r2SCAN+rVV10 predicts that the reaction [C6H6N]* + MoCl5 → Cl* + [C6H6N]MoCl4 at a full inhibitor layer of aniline (bound by aniline + OH* → C6H6N* + H2O; 4.2 per nm²), less one molecule per cell, on amorphous HfO<sub>2</sub> surface bearing 6.7 OH groups per nm² (1.19 nm² surface unit cell) (remark: not checked against measurements; in the adsorbed product the ligand only bridges to the surface; one patch of a glass that a learned potential made) has a reaction energy (from the separated reactants to the adsorbed products) of -1.18 eV. rev-vdW-DF2//r2SCAN+rVV10 gives the reaction C2H5S* → C2H5* + S* at a full inhibitor layer of ethanethiol (bound by EtSH → C2H5S* + ½ H2; 6.3 per nm²) on bare Ru(0001) (1.57 nm² cell) (remark: r2SCAN+rVV10 missed its lab check on layers' densities and losses; the products may lie far above their lowest places) a reaction energy (to the adsorbed products) of 0.01 eV. RPBE//rev-vdW-DF2 gives CHCHC(a) → CHC(a) + CH(a) on nitrogen-precovered rhodium (111) at 4.0 N nm⁻² (1.01 nm² surface supercell) (remark: not checked against measurements) a reaction energy (each species adsorbed separately) of 0.28 eV. HSE06-D3(BJ)//r2SCAN+rVV10 gives the reaction [C5H13O2Si]* + Ru(tmm)(CO)3 → [C5H13O2Si]Ru(tmm)(CO)2* + CO (Ru(tmm)(CO)3 = tricarbonyl(trimethylenemethane)ruthenium) at a full inhibitor layer of trimethoxy(propyl)silane (bound by Si(nPr)(OMe)3 + H* → SiC5H13O2* + CH4O; 2.0 per nm²) on amorphous TiO2 with 4.1 OH per nm² (1.46 nm² cell) (remark: not checked against measurements; one patch of a glass that a learned potential made) a reaction energy (from the separated reactants to the adsorbed products) of 0.71 eV and a reaction energy (from the separated reactants to the separated products) of 0.92 eV. rev-vdW-DF2 predicts that CH<sub>3</sub>C(O)CHC(O)CH<sub>2</sub>O* + O* → CH<sub>3</sub>C(O)CHC(O)CHO* + OH* on Cu(111) (remark: not checked against measurements) has a reaction energy (each species adsorbed separately) of -0.19 eV. HSE06-D3(BJ)//r2SCAN+rVV10 predicts that the reaction MoF6 → MoF5* + F* at a full inhibitor layer of acetic acid (bound by AcOH + OH* → C2H3O2* + H2O; 3.4 per nm²), less one molecule per cell, on amorphous SiO2 with 4.1 OH per nm² (1.45 nm² cell) (remark: not checked against measurements; one patch of a glass that a learned potential made; the slab has a lower form) has a reaction energy (from the separated reactants to the adsorbed products) of -0.06 eV. r2SCAN+rVV10 gives the reaction Si-C + H2O → Si-OH + H-C of one molecule with one Si-C bond in non-crystalline SiC hydrogenated to 42 at.% H (cell formula Si<sub>40</sub>C<sub>44</sub>H<sub>60</sub>) (at a representative 1.9 Å Si–C bond, with the attacked Si coordinated by 4 C, and the leaving C by 2 H and 2 Si at 106°, 108° and 109° to that bond) (remark: this method missed its lab check on reaction energies; the glass is a bond-switching model) a reaction energy (from the free gas and the empty glass, negative if favourable) of 0.80 eV. rev-vdW-DF2//r2SCAN+rVV10 gives the reaction O-H* + Mo(NtBu)2(NMe2)2 → O-Mo(NtBu)2(NMe2)* + HNMe2 (Mo(NtBu)2(NMe2)2 = bis(tert-butylimido)bis(dimethylamido)molybdenum) at a full inhibitor layer of bis(dimethylamino)dimethylsilane (bound by SiMe2(NMe2)2 + H* → SiC4H12N* + C2H7N; 1.8 per nm²), less one molecule per cell, on amorphous Al2O3 with 7.2 OH per nm² (1.11 nm² cell) (remark: not checked against measurements; one patch of a glass that a learned potential made; the slab has a lower form) a reaction energy (from the separated reactants to the adsorbed products) of -1.26 eV and a reaction energy (from the separated reactants to the separated products) of -1.11 eV. HSE06-D3(BJ)//r2SCAN+rVV10 with a ωB97M-V cluster correction predicts that the etch step (*Si)SiF3 + HF(g) → *SiH + SiF4(g) (HF breaking the last Si-Si back bond; once the site has reacted with 2 F2) on F-terminated Si(110) (one F per surface Si atom) (1.25 nm² supercell) (remark: not checked against measurements; may include the relief of strain in an etched pit) has a reaction energy (from the separated reactants to the separated products) of -2.57 eV, a reaction energy (from the separated reactants to the adsorbed products, before desorption) of -2.74 eV and a desorption energy of the gaseous product of 0.17 eV. optB88-vdW//rev-vdW-DF2 predicts that the surface reaction AlH<sub>2</sub>(CH<sub>2</sub>CHCH<sub>2</sub>)_ads → AlH(CH<sub>2</sub>CHCH<sub>2</sub>)_ads + H_ads on IrAl(110), Al/Ir termination (remark: this method puts whole depositions too far uphill; a bond is so stretched that an adsorbate may be little more than its pieces) has a reaction energy (each species adsorbed separately) of -0.12 eV. RPBE//rev-vdW-DF2 predicts that the reaction CH3N(CH2)CHC(CH2)O* → CH3NCHC(CH2)O* + CH2* on Ni-terminated δ-Ni2Si(100) (axes b < a < c) (remark: not checked against measurements) has a reaction energy (each species adsorbed separately) of -0.08 eV. ωB97M-V//r2SCAN+rVV10 with a CCSD(T) cluster correction gives the etch step (*N)2Si(OH)2 + H2O(g) → (*N)Si(OH)3 + *NH (H2O breaking the Si-N back bond; once the site has reacted with 1 H2O; the site also has a dative bond to *NH2) on β-Si3N4(0001) with 6.0 NH2 and 6.0 NH per nm² (1.50 nm² cell) (remark: not checked against measurements; other bonds change too) a reaction energy (from the separated reactants to the product) of -1.40 eV. optB88-vdW//rev-vdW-DF2 predicts that the reaction ZrBr4* → ZrBr3* + Br* on Si-terminated ZrSi2(021) (axes c < a < b) (remark: this method puts whole depositions too far uphill) has a reaction energy (each species adsorbed separately) of -0.78 eV. optB88-vdW//rev-vdW-DF2 gives cleavage of hydrogen from surface-bound COOH, with CO<sub>2</sub> and H both staying adsorbed, on TaSi<sub>2</sub>(10-12) terminated by silicon (remark: not checked against measurements; the surface itself rearranges) a reaction energy (each species adsorbed separately) of -0.20 eV. ωB97M-V//r2SCAN+rVV10 predicts that the reaction Zn (adatom) + Al (top layer) → Zn (top layer) + Al (adatom) (an adatom's exchange into the top layer) on clean (11-20)-oriented AlN surface (surface cell area 1.07 nm²) (remark: not checked against measurements) has a reaction energy of 2.43 eV and a reaction energy (to the product, at the best site found) of 1.88 eV. r2SCAN+rVV10//rev-vdW-DF2 predicts that the surface reaction Ti(NH<sub>2</sub>)F_ads → Ti(NH)F_ads + H_ads on TiN(100), N/Ti termination (remark: this method puts whole depositions too far uphill) has a reaction energy (each species adsorbed separately) of 0.59 eV.